(131) monoclinic lithium hafnate surface in C2/c by r2SCAN => specific surface energy 1.05 J m⁻²
(01-12) rhombohedral Ag8MgAl7O16 surface in R-3m by RPBE => RPBE-calculated oxygen adsorption energy ΔE_O* 3.13 eV, OOH adsorption energy (RPBE) 4.33 eV, energy of adsorption of O minus that of OOH using the Hammer–Hansen–Nørskov revised PBE (RPBE) functional -1.20 eV
triclinic Sr5PbIr4O18 in P1 by r2SCAN => volume per atom 14.7 Å³ per atom
rhombohedral Fe3Sn in R-3m, interstitial H by r2SCAN (remark: in a cell of 12 atoms) => single-atom hydrogen binding energy in the host -0.03 eV, relaxation volume of one H interstitial 2.1 Å3
Lu2TeSIBr in P21/m, (10-2) surface by r2SCAN => specific surface energy 0.12 J m⁻²
Zr3Hg2N2 in R-3m, (0001) surface by r2SCAN (remark: on (0001), next to Hg) => DFT-r2SCAN energy of side-by-side H2O dissociation products 0.58 eV
rhombohedral Zr8W16O63Se in R3 by HSE06 => calculated band gap including spin-orbit coupling 3.33 eV
orthorhombic BaAg2SiS4 in I222 by r²SCAN+rVV10 => rigidity modulus 19 GPa, E-modulus 50 GPa
(001) triclinic PdRuIr2Te8 surface in P-1 by r²SCAN+rVV10 => specific surface energy 0.89 J m⁻²
orthorhombic Hf4Ge2Si4SbTe in Amm2 by r2SCAN => mean surface energy of the equilibrium morphology 0.66 J m⁻², surface area fraction of the dominant form on the equilibrium crystal shape 65 %, particle flatness (Wulff model) 3.86, crystal elongation from the Wulff construction 1.09, sphericity Ψ of the equilibrium particle shape 0.69, formation energy E_f of 5 nm NPs -0.430 eV per atom
tetragonal Pd2ThS4 in I41/a by r²SCAN+rVV10 => total magnetic moment per atom 0.00 μ_B/atom
monoclinic K2Zn3H8 in P21/c by DD-r²SCANH with spin-orbit coupling => calculated Eg 6.10 eV
(001) cubic mercury surface in Fm-3m by r²SCAN+rVV10 => work function φ 4.56 eV [measured: Hg (solid, R-3m): work function 4.43 eV (polycrystal, 173 K)]
monoclinic BeThSiO5 in P21/c by r2SCAN => total magnetic moment per atom 0.00 μ_B/atom
trigonal Ga2HfS4 in P3m1 by r²SCAN+rVV10 => K0 37 GPa
orthorhombic Ga2TiO5 in Cmcm by r²SCANh => E_f -2.54 eV per atom